First-principles data

SrPtAg4 (P-6m2) by HSE06 (remark: doubtful: it includes the strain energy of another functional's geometry) → formation energy -0.3 eV per atom
Zr2Ir2Cu (C2/c) by GGA-PBEsol → formation energy -0.6 eV per atom
Ca4HgPb2 (R-3m) by r²SCAN → formation energy -0.7 eV per atom
TiTa4Re5 (P4/mmm) by vdW-DF2 (remark: doubtful: it includes the strain energy of another functional's geometry) → formation energy -0.4 eV per atom
Ga7AlTe8 (P3m1) by LDA (remark: doubtful: it includes the strain energy of another functional's geometry) → formation energy -0.3 eV per atom
In3TiSn2O6 (C2/m) by MACE-MPA-0 (machine-learned potential) → formation energy -1.4 eV per atom
CrNb2AlC3 (R3m) by RPA@r²SCAN (remark: doubtful: it includes the strain energy of another functional's geometry) → formation energy -0.3 eV per atom
Pt2CuAl (Pmmm) by HSE06 → formation energy -0.8 eV per atom
Sn4S6SeTe (R3m) by HSE06 → formation energy -0.3 eV per atom
IrNi3Pt6Al2 (P3m1) by PET-OMat-S (machine-learned potential) → formation energy -0.2 eV per atom
Ag2BiAlSe4 (C2/m) by PET-OMat-S (machine-learned potential) → formation energy -0.3 eV per atom
Al3B4N6As (R3m) by MS-PBEl → formation energy -0.7 eV per atom
CaRh3Ga2 (P6/mmm) by r²SCAN → formation energy -0.7 eV per atom
Ti3RuZn2 (I4/mmm), I4/mmm order with 56% unlike pairs by GGA-PBEsol → formation energy -0.4 eV per atom
Au2Cu (Cmcm) by LAK (remark: doubtful: it includes the strain energy of another functional's geometry) → formation energy 0.0 eV per atom
Ni3Fe (Pmmm) by r²SCAN+rVV10 → formation energy -0.1 eV per atom
Ti2ZrMoTe8 (P2/m) by SevenNet-l3i5 (machine-learned potential) (remark: doubtful: it includes the strain energy of another functional's geometry) → formation energy -0.6 eV per atom
Ca2Sc2O5 (P4/mmm) by r²SCAN → formation energy -3.4 eV per atom
TiTaGe2Si2 (F222) by LDA → formation energy -0.5 eV per atom
MnCr6Al6 (Immm) by WC (remark: doubtful: it includes the strain energy of another functional's geometry) → formation energy 0.1 eV per atom
Ti3Cu (Pm-3m) by BLYP → formation energy 0.0 eV per atom
CoPt5 (Cmmm) by GGA-PBEsol → formation energy 0.0 eV per atom
Sr3As2 (Fdd2) by GGA-PBEsol → formation energy -1.0 eV per atom; vs experiment: Sr3As2 (phase not stated): formation enthalpy -147.3 kcal/mol (298 K)
C6Ge3Si5 (R3m) by PET-OMAD-S (machine-learned potential) → formation energy 0.4 eV per atom